With PBE0-D3(BJ) on r²SCAN+rVV10 geometries, we obtain for the reaction Zr-O + HCl → Zr-Cl + H-O of one molecule with one Zr-O bond in amorphous ZrO2 network (for one representative 2.05 Å Zr–O bond, attacked Zr coordinated by 7 O, leaving O by 3 Zr, at 98° and 140° to the breaking bond) (remark: a learned potential made the glass) a computed Γ-point band gap of the cell before the molecule is introduced of 5.95 eV. With PBE0-D3(BJ) on r²SCAN+rVV10 geometries, we obtain for the reaction Si-C + HBr → Si-Br + H-C of one molecule with one Si-C bond in hydrogenated amorphous silicon carbonitride (SiCN:H) with 39% H (modelled as Si36N22C28H54) (at one 1.87 Å bond picked as typical, with the attacked Si bonded to 1 N and 3 C, and the leaving C to 2 H and 2 Si at angles of 105°, 113° and 117° to the bond) (remark: the glass is a bond-switching model) a computed Γ-point band gap of the cell before the molecule is introduced of 5.49 eV, a computed reactant-state energy gap of the cell at the Gamma point (molecule alongside) of 5.50 eV and a computed HOMO–LUMO gap of the product cell at Γ of 5.69 eV. Calculations on the reaction Si-O + H2 → Si-H + H-O of one molecule with one Si-O bond in amorphous Si2N2O (at one 1.64 Å bond picked as typical, with the attacked Si bonded to 1 O and 3 N, and the leaving O to 2 Si at an angle of 157° to the bond) with PBE0-D3(BJ) on r²SCAN+rVV10 geometries (remark: a learned potential made the glass) yield a computed Γ-point band gap of the cell before the molecule is introduced of 5.91 eV, a computed reactant-state energy gap of the cell at the Gamma point (molecule alongside) of 5.93 eV, a computed Eg(Γ) at the transition state of 6.04 eV and a computed HOMO–LUMO gap of the product cell at Γ of 6.00 eV. With r²SCAN+rVV10, we obtain for the reaction Hf-O + HCl → Hf-Cl + H-O of one molecule with one Hf-O bond in amorphous HfSiO4 network (for a single site chosen for its low-energy transition state, bond length 2 Å, the Hf under attack bound to 6 O and the departing O to 1 Si and 1 Hf at 164° to that bond) (remark: a learned potential made the glass; the molecule falls apart with no barrier; the attacked bond doesn't fully break) a computed HOMO–LUMO gap of the product cell at Γ of 4.71 eV. Calculations on the reaction Si-CH3 + H2S → Si-SH + CH4 of one molecule with one Si-CH3 bond in organosilicate glass (SiCOH) with CH3/Si = 2/3 (Si27C18O45H54 model) (single typical site: bond length 1.84 Å, Si under attack with 3 O and 1 C neighbors, departing C with 3 H and 1 Si neighbors and angles to the bond of 111°, 111° and 111°) with PBE0-D3(BJ) on r²SCAN+rVV10 geometries (remark: the glass is a bond-switching model) yield a computed Γ-point band gap of the cell before the molecule is introduced of 7.88 eV, a computed reactant-state energy gap of the cell at the Gamma point (molecule alongside) of 6.64 eV, a computed Eg(Γ) at the transition state of 6.02 eV and a computed HOMO–LUMO gap of the product cell at Γ of 6.97 eV. With r²SCAN+rVV10, we obtain for the reaction Hf-O + H2O → Hf-OH + H-O of one molecule with one Hf-O bond in amorphous Hf2Si2O5N2 network (one site chosen for a low TS energy: bond length 2.02 Å, Hf under attack bound to 3 O and 2 N, departing O bound to 3 Hf at 122° and 133° from the bond) (remark: a learned potential made the glass) a computed Γ-point band gap of the cell before the molecule is introduced of 3.14 eV and a computed reactant-state energy gap of the cell at the Gamma point (molecule alongside) of 3.21 eV. With PBE0-D3(BJ) on r²SCAN+rVV10 geometries, we obtain for the reaction Si-O + NH3 → Si-NH2 + H-O of one molecule with one Si-O bond in fluorosilicate glass (SiOF) with 7% F (modelled as Si36F8O68) (at one 1.62 Å bond picked as typical, with the attacked Si bonded to 4 O, and the leaving O to 2 Si at an angle of 141° to the bond) (remark: the glass is a bond-switching model) a computed Γ-point band gap of the cell before the molecule is introduced of 8.45 eV, a computed reactant-state energy gap of the cell at the Gamma point (molecule alongside) of 6.53 eV, a computed Eg(Γ) at the transition state of 6.97 eV and a computed HOMO–LUMO gap of the product cell at Γ of 7.55 eV. Calculations on the reaction Si-O + H2O → Si-OH + H-O of one molecule with one Si-O bond in borosilicate glass with four B to 15 Si (modelled as Si30B8O72) (at one 1.63 Å bond picked as typical, with the attacked Si bonded to 4 O, and the leaving O to 2 Si at an angle of 124° to the bond) with PBE0-D3(BJ) on r²SCAN+rVV10 geometries (remark: the glass is a bond-switching model; a higher saddle may lie on the way) yield a computed Eg(Γ) at the transition state of 7.96 eV. With PBE0-D3(BJ) on r²SCAN+rVV10 geometries, we obtain for the reaction Si-N + H2 → Si-H + H-N of one molecule with one Si-N bond in amorphous Si40O40N18C10H14 cell representing SiOCN with 11 at.% H (at one 1.74 Å bond picked for a low transition state, with the attacked Si bonded to 1 O, 1 N and 2 C, and the leaving N to 1 H and 2 Si at angles of 113° and 121° to the bond) (remark: the glass is a bond-switching model; the highest of 2 saddles) a computed Eg(Γ) at the transition state of 6.23 eV. With r²SCAN+rVV10, we obtain for the reaction Si-N + H2O → Si-OH + H-N of one molecule with one Si-N bond in amorphous Si28B24N54C8H10 cell representing SiBCN with 8 at.% H (single typical site: bond length 1.72 Å, Si under attack with 3 N and 1 C neighbors, departing N with 1 B and 2 Si neighbors at 108° and 117° to the bond) (remark: the glass is a bond-switching model; this glass's gap and easiest reactions may be those of defects; the attacked bond doesn't fully break) a computed Eg(Γ) at the transition state of 2.27 eV and a computed HOMO–LUMO gap of the product cell at Γ of 2.39 eV. With r²SCAN+rVV10, we obtain for the reaction Al-O + H2O → Al-OH + H-O of one molecule with one Al-O bond in amorphous Zr2Al2O7 (at one 2.08 Å bond picked as typical, with the attacked Al bonded to 5 O, and the leaving O to 2 Al and 2 Zr at angles of 91°, 94° and 109° to the bond) (remark: a learned potential made the glass) a computed Γ-point band gap of the cell before the molecule is introduced of 4.29 eV, a computed reactant-state energy gap of the cell at the Gamma point (molecule alongside) of 4.48 eV, a computed Eg(Γ) at the transition state of 4.52 eV and a computed HOMO–LUMO gap of the product cell at Γ of 4.46 eV. With r²SCAN+rVV10, we obtain for the reaction Si-O + H2 → Si-H + H-O of one molecule with one Si-O bond in OSG (SiCOH) with a Si-CH2-Si to Si-O-Si ratio of 1:3 (Si32C16O48H32 cell) (one bond selected for low ETS, r = 1.63 Å, θ(Si–O–Si) = 127°, nearest neighbors of attacked Si: 3 O and 1 C, of leaving O: 2 Si) (remark: the glass is a bond-switching model) a computed Γ-point band gap of the cell before the molecule is introduced of 5.50 eV, a computed reactant-state energy gap of the cell at the Gamma point (molecule alongside) of 5.54 eV and a computed HOMO–LUMO gap of the product cell at Γ of 5.54 eV. Calculations on the reaction Al-O + H2 → Al-H + H-O of one molecule with one Al-O bond in amorphous Al2O3 network (for one representative 1.79 Å Al–O bond, attacked Al coordinated by 5 O, leaving O by 3 Al, at 121° and 129° to the breaking bond) with PBE0-D3(BJ) on r²SCAN+rVV10 geometries (remark: a learned potential made the glass; the attacked bond doesn't fully break; a higher saddle may lie on the way) yield a computed Eg(Γ) at the transition state of 5.19 eV. Calculations on the reaction Zn-O + H2O → Zn-OH + H-O of one molecule with one Zn-O bond in amorphous InGaZnO4 network (one representative bond of length 1.89 Å between the attacked Zn (bound to 4 O) and the departing O (bound to 2 Ga and 1 Zn, at 114° and 128° to the bond)) with PBE0-D3(BJ) on r²SCAN+rVV10 geometries (remark: a learned potential made the glass) yield a computed Γ-point band gap of the cell before the molecule is introduced of 3.34 eV and a computed reactant-state energy gap of the cell at the Gamma point (molecule alongside) of 3.46 eV. Calculations on the reaction Si-O + HF → Si-F + H-O of one molecule with one Si-O bond in bond-switch-generated a-SiO2 of normal density (one representative site, d(Si–O) = 1.63 Å, ∠Si–O–Si = 130°, attacked Si bound to 4 O, leaving O to 2 Si) with PBE0-D3(BJ) on r²SCAN+rVV10 geometries (remark: the glass is a bond-switching model) yield a computed Γ-point band gap of the cell before the molecule is introduced of 8.31 eV, a computed reactant-state energy gap of the cell at the Gamma point (molecule alongside) of 8.29 eV, a computed Eg(Γ) at the transition state of 8.24 eV and a computed HOMO–LUMO gap of the product cell at Γ of 8.26 eV. Calculations on the reaction Si-O + H2 → Si-H + H-O of one molecule with one Si-O bond in Si36O75H6 model of amorphous SiO2 with a 1:6 OH-to-Si ratio (attack on the Si of an SiO4 unit at one 1.63 Å bond chosen for a low saddle point, leaving O shared by 2 Si with a bridging angle of 138°) with r²SCAN+rVV10 (remark: the glass is a bond-switching model) yield a computed Γ-point band gap of the cell before the molecule is introduced of 6.21 eV, a computed reactant-state energy gap of the cell at the Gamma point (molecule alongside) of 6.25 eV, a computed Eg(Γ) at the transition state of 6.17 eV and a computed HOMO–LUMO gap of the product cell at Γ of 6.08 eV.